First-principles data

At the hybrid DFT (HSE06) level, MgAgZn$_2$ (P4/mmm) (fixed MgPdZn$_2$ cell) shows a N(E) within ~0.2 eV of E$_F$ of 0.254 states/eV per atom and an average electron speed at the Fermi level of 12.65 10⁵ m/s.
At the RPA@r²SCAN level, HfSnO$_4$ (I4$_1$/amd) shows an enthalpy of formation of -2.6 eV per atom.
At the DFT (PBEsol) level, Cs6Au4BrCl (I4/mmm) shows a v$_L$ (polycrystal) of 2.049 km/s, a polycrystalline transverse sound velocity of 1.167 km/s and an elastic Debye temperature θ$_D$ of 116.7 K.
According to vdW-DF-C09, MgZnO$_2$ (Pmmn) (pressure: 12 GPa) has a mean atomic volume of 9 A^3/atom.
According to HSE06+D3(BJ), Sc$_2$SiGeS$_6$ (R3) has a computed E$_g$ of 2.0 eV.
According to vdW-DF-C09, PtB (I4$_1$/amd) has a computed E$_g$ of 0.0 eV.
At the DFT (r2SCAN) level, Na$_2$PH (I4mm) (fixed Na$_2$AsH cell) shows a mean NN distance of 2.005 Å and a mean first-shell distance ⟨R⟩ for the P site of 1.437 Å.
At the hybrid DFT (HSE06) level, Au$_3$In (Pm$\bar{3}$m) (fixed Pd$_3$In cell) shows a computed E$_g$ of 0.0 eV.
At the r²SCAN-L level, Hf$_3$Mo$_2$Pd (P4/mmm) (remark: doubtful: it includes the strain energy of another functional's geometry) shows an enthalpy of formation of -0.3 eV per atom.
According to DFT (PBEsol), ScZrPd$_6$ (P4/mmm) has a C$_{33}$ of 259.2 GPa, a C$_{44}$ of 107.8 GPa, a ν$_{VRH}$ of 0.299, a v$_L$ (polycrystal) of 5.330 km/s, a polycrystalline transverse sound velocity of 2.855 km/s and an elastic Debye temperature θ$_D$ of 381.0 K.
At the hybrid DFT (HSE06) level, CsNaMg$_2$As$_2$ (P4mm) (fixed CsNaMg$_2$P$_2$ cell) shows a computed E$_g$ of 1.5 eV.
At the WC level, Ba$_5$SnS$_6$ (C2/m) (remark: doubtful) shows a harmonic average of the effective mass of holes over crystal directions of 1.609 m_0.